DFT results

| Compound | Symmetry | Case | Theory | Remark | Result |
|---|---|---|---|---|---|
| gaseous acetic acid (AcOH) | - | C atom (bonded to 3 H and C), isolated molecule | r2SCAN on r2SCAN+rVV10 geometries | - | ground-state QTAIM charge of C 0.04 e; Bader charge of C with the core hole (hole charge included) -1.10 e |
| AbA BaB-stacked van der Waals heterostructure of monolayer WSSe (S-W-Se, S side down) on monolayer WSe2 | - | registry given bottom first, anions in caps, strained to a shared lattice constant a | optB86b-vdW | not checked against measurements; sensitive to the choice of valence shells | spacing of the atomic planes bounding the van der Waals gap 3.123 Å |
| loss of one H atom from adsorbed CH3CH(CH3)O to the Cu(111) surface, leaving CH3C(CH3)O* and H* | - | - | r2SCAN+rVV10//rev-vdW-DF2 | not checked against measurements | energy of reaction with all species adsorbed separately 0.63 eV |
| polar orthorhombic (Pca21) HfO2 with Si on 6.25% of the cation sites | - | (111) thin film under 0% epitaxial strain, equal biaxial, one Hf30Si2O64 SQS supercell, single-domain, Cartesian 1 along the longest lattice vector of the polar cell, 3 along +P with fluorite as the zero of polarization | DFT-PBEsol | not checked against measurements | e33 -1.92 C/m²; e31 -2.49 C/m²; e32 -1.59 C/m²; e15 -0.61 C/m²; e24 0.83 C/m² |
| loss of one H atom from adsorbed CH3NH2 to the Mo(111) surface, leaving CH3NH* and H* | - | - | rev-vdW-DF2 | not checked against measurements | energy of reaction with all species adsorbed separately -0.67 eV |
| gaseous SnI⁻ | - | triplet, anion of: tin monoiodide | ωB97X-D3(BJ) | - | Sn Hirshfeld charge -0.54 e; I Hirshfeld charge -0.47 e; Sn Hirshfeld spin population 1.86; I Hirshfeld spin population 0.14 |
| atomic Cl adsorbed on hydroxylated hexagonal La2O3(0001), with 10.0 OH per nm² | - | at an adsorbate coverage of 0.83 per square nanometre | r2SCAN+rVV10 | not checked against measurements; one of several forms of this termination; the surface is metastable, as it has a lower form | E_slab+ads − E_slab − E_ads,free -2.47 eV; E_ads (vs. ½ Cl2) -1.16 eV |
| beta-Ga2O3 | C2/m | interstitial Fe | DFT-HSE06 | a lower state may be missing; less sure for a partly filled d or f shell; a charge may not be stable; the carriers may be the host's own; the host's gap may be too narrow; this method missed its lab check | (3+/4+) thermodynamic transition level above the valence band edge 0.01 eV; (3+/4+) thermodynamic transition level below the conduction band edge 4.22 eV |
| amorphous mixed oxide of indium, gallium and zinc in the atomic proportions 2:2:1 | - | In atom (bonded to 6 O; 3.35 Å from the defect) at interstitial H (charge -1; as a hydroxyl; nearest metals Ga at 2.3 Å, Ga at 2.8 Å, In at 2.9 Å, Zn at 2.9 Å and In at 3.3 Å) | LAK on r2SCAN geometries | such values missed their lab check, which had only other elements; a learned potential made the glass; metals trap two of the electrons, and in HSE06 such forms are almost never as stable as charge +1; includes a lasting rearrangement of the glass | ¹¹⁵In quadrupole coupling C_Q (eQV_zz/h) 275 MHz |
| wurtzite GaN | P63mc | interstitial Ag, net spin 1 μB at charge +2 and 0 μB at charge +1 | DD-r2SCAN + one-dimensional multiphonon theory with HSE06 coupling | such values missed their lab check badly, and real capture can be far faster | direct nonradiative multiphonon hole capture cross section at room temperature, initial charge state +1 2e-17 cm² |
| 6-atom Co cluster on the bare RuO2(110) surface | - | most stable cluster geometry obtained, surface reaction not included | DFT-PBEsol | the same calculation in r2SCAN+rVV10 missed its lab check; the slab's magnetism may be an artefact | cluster binding energy per atom vs. separated adatoms on the surface (positive = bound) 0.70 eV; detachment energy of one atom to an isolated adatom 0.57 eV; per-atom energy with the bulk metal as zero 1.09 eV; average binding energy per atom of the supported cluster, free-atom reference (positive = bound) 4.73 eV |
| amorphous InGaZnO4 of low density (5.53 g/cm³) | - | O atom (bonded to 2 In and 2 Zn; 3.87 Å from the defect) at interstitial H (charge -1; as H on metal; nearest metals Zn at 1.6 Å, Zn at 1.7 Å, In at 3.2 Å, In at 3.4 Å and Zn at 3.4 Å) | HSE06 on r2SCAN geometries | such values missed their lab check; a learned potential made the glass; usually not the lowest form at this charge; the sign means little, as η is near 1 | C_Q(¹⁷O) -0.97 MHz |
| Co + Ba system (two neutral atoms in free space) | - | lowest-lying state found, measured from the free-atom dissociation limit | scalar-relativistic r2SCAN | not checked against measurements; r2SCAN's free Co atom has a configuration that isn't the lowest in CCSD(T) | interatomic potential energy U(r) at r = 1.6 Å 4.719 eV; interatomic potential energy U(r) at r = 1.8 Å 0.046 eV; interatomic potential energy U(r) at r = 2 Å -1.161 eV; interatomic potential energy U(r) at r = 2.2 Å -1.830 eV |
| monoclinic hafnium dioxide | P2_1/c, no. 14 | Rh replacing Hf (Rh(Hf)), charge -1, atom: O with 3 Hf at 2.06 to 2.11 Å, 2.8 Å from the defect | DFT-r2SCAN | - | O Bader charge q (ground state) -1.30 e; defect-induced change in the Bader charge on oxygen 0.05 e |
| N-site vacancy defect within a 180° ferroelectric domain wall lying in the (10-10) plane of wurtzite AlN | - | zigzag inversion domain boundary (IDB*), charge state q = +1, one defect per 185 Å² of wall, planar wall motion | PBEsol on r2SCAN+rVV10 geometries | not checked against measurements | E_b of the pristine domain wall (same wall area) 5.594 eV |
| bare W(110) slab | - | C atom (bonded to 2 H, C and Ru; one of 2 alike) of intact adsorbed tricarbonyl(2,3-dimethylbutadiene)ruthenium, surface concentration Γ = 0.88 nm⁻² | RPBE ΔSCF on r2SCAN+rVV10 geometries | not checked against measurements; at best metastable, as a reacted form is lower | core-level C 1s binding-energy shift (relative to C bonded to 2 H, C and Ru in gaseous Ru(dmbd)(CO)3, after adding the adsorbate-free surface's work function) -1.34 eV |
| adsorbed SF4 on clean NiAl(110) | - | undissociated, 1.08 molecules/nm² | rev-vdW-DF2 | the same calculation in r2SCAN+rVV10 missed its lab check; at best metastable, as a reacted form is lower in r2SCAN+rVV10 | E_slab+ads − E_slab − E_ads,free -0.29 eV |
| reaction TiI2(a) → TiI(a) + I(a) on Al-terminated γ-TiAl(110) | - | - | harmonic transition-state theory on RPBE//rev-vdW-DF2 | may include the slab's own magnetism | log10 k_fwd (s⁻¹) at 200 °C 3.4; log10 k_fwd (s⁻¹) at 300 °C 5.0; log10 k_fwd (s⁻¹) at 400 °C 6.1 |
| the gas-phase ion-pair formation e⁻ + BMe2(OH) → BMe2⁺ + OH⁻ + e⁻ | - | - | CCSD(T)//ωB97X-D3(BJ) | not checked against measurements | thermodynamic threshold energy at 0 K 10.68 eV |
| the sublimation 1/2 In2(C6H9F3NO)2(Me)4(s) → InC8F3H15NO(g) (C6H9F3NO has SMILES CC(C)(C)N=C([O-])C(F)(F)F) | - | molecular crystal, space group P21/c, 2 formula units per primitive cell, hypothetical packing copied from the Al analogue, an ordered model of a disordered crystal | rev-vdW-DF2 | this method missed its lab check on differences between like compounds; this functional's sublimation energies depend on the pseudopotentials | sublimation energy excluding zero-point and thermal contributions 105.8 kJ/mol; ΔH_subl at 298 K (est., static energy less 2RT) 100.9 kJ/mol |
| zero-bias MIM junction of FE ZrO2(111) (Pca2_1) with Ru(0001) on both sides | - | hcp ruthenium constrained to the film's in-plane cell, film 6 cationic layers thick, one domain, sharp interfaces, polarization defined against the cubic fluorite parent | r2SCAN+rVV10 | not checked against measurements | P_⊥(mid-film)/P_⊥(bulk) 112 % |
| gas-phase reaction Zn(NEtMe)2 → ZnH(NEtMe) + MeN=CHMe | - | - | PBE0-D3(BJ) | not checked against measurements | reaction enthalpy ΔH_r at T = 298 K 87.6 kJ/mol; reaction entropy at 298 K and 1 bar 171 J/(mol K) |
| amorphous SiO2 film surface with an areal OH density of 4.1/nm² | - | reaction O-H* + TiI4 → O-TiI3* + HI, surface cell area 1.45 nm², p = 10 Pa | transition-state theory on optB88-vdW//r2SCAN+rVV10 | r2SCAN+rVV10 missed its lab check on sticking probabilities; a lower path may exist; one patch of a glass that a learned potential made; the slab has a lower form | log₁₀ of the net reaction rate per surface site (s⁻¹) at 150 °C, side reactions ignored 3.8; log₁₀ of the net reaction rate per surface site (s⁻¹) at 250 °C, side reactions ignored 2.9; log₁₀ of the net reaction rate per surface site (s⁻¹) at 350 °C, side reactions ignored 2.1; log₁₀ of the net reaction rate per surface site (s⁻¹) at 450 °C, side reactions ignored 1.6 |
| S at the Rh/TaN coincidence phase boundary, (111) plane of Rh against the N-terminated (0001) plane of WC-type TaN | - | area per solute 1.00 nm², supercell with 16:13 surface cells, rotation angle 13.9°, in-plane strains in TaN of 1.5% and 1.5% | DFT-r2SCAN | not checked against measurements; an idealized interface, with no sites tried inside the TaN | solute segregation energy to the lowest-energy site from a substitutional site in bulk Rh (negative if bound) -1.30 eV |